Computed values

## amorphous InGaZnO4 of low density (5.53 g/cm³), O atom (bonded to 3 In and 1 Zn at 1.94 to 2.61 Å), defect-free, quenched sample 3
r2SCAN results
remark: such values missed their lab check; a learned potential made the glass
electric quadrupole coupling constant C_Q of the O-17 nucleus: 5.28 MHz
quadrupole asymmetry parameter η: 0.36

## a-InGaZnO (In:Ga:Zn = 1:2:1), O atom (bonded to 2 In and 1 Ga; 2.96 Å from the defect) at interstitial H (charge -1; as a hydroxyl; nearest metals In at 2.5 Å, In at 2.6 Å, In at 2.6 Å, Ga at 2.9 Å and In at 3.0 Å)
HSE06 on r2SCAN geometries results
remark: such values missed their lab check; a learned potential made the glass; it may ionize in a larger cell; metals trap two of the electrons, and in HSE06 such forms are almost never as stable as charge +1; includes a lasting rearrangement of the glass; the sign means little, as η is near 1
electric quadrupole coupling constant C_Q of the O-17 nucleus: 4.47 MHz

## amorphous In2O3, O atom (bonded to 3 In; 3.33 Å from the defect) at an O vacancy (charge +2; the missing O was bonded to 3 In; nearest metals In at 2.5 Å, In at 2.7 Å, In at 2.8 Å, In at 2.9 Å and In at 3.6 Å)
LAK on r2SCAN geometries results
remark: such values missed their lab check; a learned potential made the glass
electric quadrupole coupling constant C_Q of the O-17 nucleus: 5.18 MHz

## amorphous In-Ga-Zn oxide (In:Ga:Zn = 3:1:1), O atom (bonded to 3 In and 1 Zn; 2.66 Å from the defect) at interstitial H (charge -1; as a hydroxyl; nearest metals In at 2.4 Å, In at 2.5 Å, In at 2.9 Å, Ga at 2.9 Å and Ga at 3.3 Å)
HSE06 on r2SCAN geometries results
remark: such values missed their lab check; a learned potential made the glass; metals trap two of the electrons, and in HSE06 such forms are almost never as stable as charge +1
electric quadrupole coupling constant C_Q of the O-17 nucleus: 3.51 MHz